DFT results

When a bilayer of SnSSe (S-Sn-Se from the bottom) on SnS2 in AbC CaB stacking (sites lettered from the bottom, anions in capitals, strained to a common lattice) is calculated with HSE06-D3(BJ) on r2SCAN+rVV10 geometries (remark: not checked against measurements), the Δφ (electrostatic potential in vacuum, above minus below) is 317.0 mV.
We ran HSE06-D3(BJ) on r2SCAN+rVV10 geometries on a bilayer of GaSe-type Ga2SSe (S-Ga-Ga-Se from the bottom) on SnS2 midway between AbC AccA and AbC BaaB stacking (sites lettered from the bottom, anions in capitals, strained to a common lattice) (remark: not checked against measurements) and found that its Δφ (electrostatic potential in vacuum, above minus below) is 223.1 mV.
When a bilayer of GaSe-type GaInSe2 (Se-Ga-In-Se from the bottom) on SnSe2 in AbC AccA stacking (sites lettered from the bottom, anions in capitals, strained to a common lattice) is calculated with rev-vdW-DF2 (remark: not checked against measurements), the Δφ (electrostatic potential in vacuum, above minus below) is -92.5 mV, the interlayer shear mode frequency in the rigid-layer approximation is 14.1 cm⁻¹ and the rigid-layer breathing mode frequency is 25.7 cm⁻¹.